Calculated properties

Calculations on outward migration of nitrogen at Mo(100) (N areal density 1.3 nm⁻², from the energetically preferred site 2.15–4.3 Å below the surface to that in the top 2.15 Å) with RPBE + harmonic transition-state theory on rescaled rev-vdW-DF2 geometries and vibrations (remark: the same calculation in rev-vdW-DF2 missed its lab check) yield a log₁₀(k/s⁻¹) at 200 °C of 3.5, a log₁₀(k/s⁻¹) at 300 °C of 5.1 and a log₁₀(k/s⁻¹) at 400 °C of 6.3.
Calculations on the reaction Si-O + H2 → Si-H + H-O of one molecule with one Si-O bond in a-La2Si2O7 (attack at Si with 4 O nearest neighbors, breaking a typical 1.61 Å bond to O, which has 1 Si and 2 La neighbors and bond angles of 100° and 143° with that bond) with transition-state theory on r²SCAN+rVV10 (remark: not checked against measurements; a learned potential made the glass; may be several orders of magnitude too high; the search is unsure in glasses with a metal; includes the molecule's move from another atom, where it may react more easily; the attacked bond doesn't fully break; no tunnelling or back reaction) yield a log10 of the rate constant in s⁻¹ from the pre-reaction complex at 25 °C of -15.0.
Calculations on F in-diffusion at Sc-terminated ScSi(010) (c shortest, b longest axis, 1.7 F nm⁻², surface minimum → subsurface minimum no more than 2.15 Å deep) with RPBE + harmonic transition-state theory on rescaled rev-vdW-DF2 geometries and vibrations (remark: not checked against measurements; the saddle leads to a state with a displaced host atom) yield a log₁₀(k/s⁻¹) at 200 °C of -27.1, a log₁₀(k/s⁻¹) at 300 °C of -20.2 and a log₁₀(k/s⁻¹) at 400 °C of -15.4.
Calculations on the reaction Si-C + CH3OH → Si-OCH3 + H-C of one molecule with one Si-C bond in amorphous SiBCN containing 8 atomic percent hydrogen (modeled as Si28B24N54C8H10) (one bond chosen as representative, 1.9 Å long, coordination 2 N + 2 C at the attacked Si and 2 B + 2 Si at the leaving C, angles to the bond at that C 95°, 115°, 130°) with transition-state theory on r²SCAN+rVV10 (remark: not checked against measurements; the glass is a bond-switching model; other bonds change too; this glass's gap and easiest reactions may be those of defects; may be several orders of magnitude too high; includes the molecule's move from another atom, where it may react more easily; the attacked bond doesn't fully break; no tunnelling or back reaction) yield a log10 of the rate constant in s⁻¹ from the pre-reaction complex at 25 °C of -30.4.
With BEEF-vdW + harmonic transition-state theory on rescaled rev-vdW-DF2 geometries and vibrations, we obtain for N migration toward the Si-terminated (011) face of IrSi from below (cell convention b < a < c, the least tightly bound atom in a 5.1 N/nm² overlayer (4 per cell), the others kept adsorbed, most stable site with 2.15 Å ≤ d ≤ 4.3 Å → most stable site with d ≤ 2.15 Å, d the depth) (remark: not checked against measurements; the layer reconstructs the surface, and other reconstructions may be lower; a whole plane shifted sideways, so it may depend on the slab's size) a log₁₀(k/s⁻¹) at 200 °C of -6.2, a log₁₀(k/s⁻¹) at 300 °C of -2.8 and a log₁₀(k/s⁻¹) at 400 °C of -0.4.
Calculations on outward migration of nitrogen at Ru(10-10) (7 N adatoms per cell (10.1 nm⁻²), the most weakly bound one resurfacing from its preferred site at most 2.15 Å deep to its preferred surface site while the rest remain adsorbed) with r²SCAN+rVV10 + harmonic transition-state theory on rescaled rev-vdW-DF2 geometries and vibrations (remark: not checked against measurements; metastable, as a structure with another adatom moved lies lower; the saddle leads to a state with another adatom moved) yield a log₁₀(k/s⁻¹) at 200 °C of 9.2, a log₁₀(k/s⁻¹) at 300 °C of 9.9 and a log₁₀(k/s⁻¹) at 400 °C of 10.4.
Calculations on inward diffusion of P at the Si-terminated ZrSi2(021) surface (axes c < a < b, 1.6 P atoms/nm², from its most stable site on the surface to that up to 2.58 Å deep) with BEEF-vdW + harmonic transition-state theory on rescaled rev-vdW-DF2 geometries and vibrations (remark: not checked against measurements; rough, as the saddle is mainly a motion of other atoms; the saddle leads to a state with a displaced host atom) yield a log₁₀(k/s⁻¹) at 200 °C of -31.0, a log₁₀(k/s⁻¹) at 300 °C of -23.4 and a log₁₀(k/s⁻¹) at 400 °C of -18.1.
With r²SCAN+rVV10 + harmonic transition-state theory on rescaled rev-vdW-DF2 geometries and vibrations, we obtain for boron ingress at the (110) face of rhodium (1.6 B atoms per nm², from the lowest-energy adsorption site to the lowest-energy subsurface site at depth ≤ 2.15 Å) (remark: not checked against measurements) a log₁₀(k/s⁻¹) at 200 °C of 5.7, a log₁₀(k/s⁻¹) at 300 °C of 6.9 and a log₁₀(k/s⁻¹) at 400 °C of 7.8.
With transition-state theory on r²SCAN+rVV10, we obtain for the reaction Ge-Se + HBr → Ge-Br + H-Se of one molecule with one Ge-Se bond in a-GeSe2 (one bond selected for low E_product, r = 2.44 Å, θ(Ge–Se–Ge) = 94°, nearest neighbors of attacked Ge: 2 Se, of leaving Se: 2 Ge) (remark: not checked against measurements; a learned potential made the glass; may be several orders of magnitude too high; leaves out any barrier to the bond's final parting; no tunnelling or back reaction) a log10 of the rate constant in s⁻¹ from the pre-reaction complex at 25 °C of 7.0 and a log10 of the rate in s⁻¹, normalized per bond, at the equilibrium gas loading for 1 bar and 25 °C of 1.0.
With transition-state theory on r²SCAN+rVV10, we obtain for the reaction Si-H + H2 → Si-H + H2 of one molecule with one Si-H bond in Si52N56H16 model of Si-rich a-SiN:H with 13% hydrogen content (at one 1.5 Å bond picked for a low transition state, with the attacked Si bonded to 1 H, 1 N and 2 Si, and the leaving H to 1 Si) (remark: not checked against measurements; the glass is a bond-switching model; may be several orders of magnitude too high; a higher saddle may lie on the way; no tunnelling or back reaction) a log10 of the rate constant in s⁻¹ from the pre-reaction complex at 25 °C of -1.4 and a log10 of the rate in s⁻¹, normalized per bond, at the equilibrium gas loading for 1 bar and 25 °C of -33.0.
Calculations on diffusion of subsurface F toward the Si-terminated tetragonal MoSi2(112) surface (8 F adatoms per cell (9.7 nm⁻²), the most weakly bound one resurfacing from its preferred site at most 2.15 Å deep to its preferred surface site while the rest remain adsorbed) with BEEF-vdW + harmonic transition-state theory on rescaled rev-vdW-DF2 geometries and vibrations (remark: not checked against measurements; a whole plane shifted sideways, so it may depend on the slab's size; a lower route may have been missed; rough, as the saddle is mainly a motion of other atoms) yield a log₁₀(k/s⁻¹) at 200 °C of 6.4, a log₁₀(k/s⁻¹) at 300 °C of 7.5 and a log₁₀(k/s⁻¹) at 400 °C of 8.3.
Calculations on F diffusion from a deeper to a shallower site at Ni/Si-terminated NiSi(111) (cell convention b < a < c, the least tightly bound atom in a 5.2 F/nm² overlayer (4 per cell), the others kept adsorbed, most stable site with 2.15 Å ≤ d ≤ 4.3 Å → most stable site with d ≤ 2.15 Å, d the depth) with r²SCAN+rVV10 + harmonic transition-state theory on rescaled rev-vdW-DF2 geometries and vibrations (remark: not checked against measurements) yield a log₁₀(k/s⁻¹) at 200 °C of 3.0, a log₁₀(k/s⁻¹) at 300 °C of 4.7 and a log₁₀(k/s⁻¹) at 400 °C of 5.9.
Calculations on inward diffusive transport of F at the mixed Co–Si termination of CoSi2(110) (4.9 F/nm² adlayer (4/cell), weakest-bound atom, subsurface ≤ 2.15 Å deep → 2.15–4.3 Å deep, most stable site of each range, rest on the surface) with RPBE + harmonic transition-state theory on rescaled rev-vdW-DF2 geometries and vibrations (remark: not checked against measurements; metastable, as a structure with a displaced host atom lies over 1 eV lower) yield a log₁₀(k/s⁻¹) at 200 °C of 8.2, a log₁₀(k/s⁻¹) at 300 °C of 9.1 and a log₁₀(k/s⁻¹) at 400 °C of 9.7.
With transition-state theory on r²SCAN+rVV10, we obtain for the reaction Si-O + H2 → Si-H + H-O of one molecule with one Si-O bond in BSG (Si30B8O72, B:Si = 4:15) (attack at the Si of one SiO4 unit, 1.62 Å bond taken as typical, leaving O shared by 2 Si with a bridging angle of 136°) (remark: not checked against measurements; the glass is a bond-switching model; may be several orders of magnitude too high; no tunnelling or back reaction) a log10 of the rate constant in s⁻¹ from the pre-reaction complex at 25 °C of -32.1 and a log10 of the rate in s⁻¹, normalized per bond, at the equilibrium gas loading for 1 bar and 25 °C of -39.4.
With transition-state theory on r²SCAN+rVV10, we obtain for the reaction W-O + HCl → W-Cl + H-O of one molecule with one W-O bond in a-WO3 (attack at the W of one WO6 unit, 1.93 Å bond taken as typical, leaving O shared by 2 W with a bridging angle of 109°) (remark: not checked against measurements; a learned potential made the glass; its cells are open ones, with large voids; the search is unsure in glasses with a metal; the attacked bond doesn't fully break; no tunnelling or back reaction) a log10 of the rate constant in s⁻¹ from the pre-reaction complex at 400 °C of 4.4, a log10 of the rate in s⁻¹, normalized per bond, at the equilibrium gas loading for 1 bar and 400 °C of 1.3, a log10 of the rate constant in s⁻¹ from the pre-reaction complex at 900 °C of 7.4 and a log10 of the rate in s⁻¹, normalized per bond, at the equilibrium gas loading for 1 bar and 900 °C of 3.2.
Calculations on the reaction Si-O + H2 → Si-H + H-O of one molecule with one Si-O bond in amorphous Al2SiO5 (at one 1.62 Å bond picked as typical, with the attacked Si bonded to 5 O, and the leaving O to 1 Si and 2 Al at angles of 93° and 132° to the bond) with transition-state theory on r²SCAN+rVV10 (remark: not checked against measurements; a learned potential made the glass; other bonds change too; may be several orders of magnitude too high; the search is unsure in glasses with a metal; rough, as the saddle's unstable mode wasn't resolved; the attacked bond doesn't fully break; no tunnelling or back reaction) yield a log10 of the rate constant in s⁻¹ from the pre-reaction complex at 25 °C of -31.2 and a log10 of the rate in s⁻¹, normalized per bond, at the equilibrium gas loading for 1 bar and 25 °C of -41.6.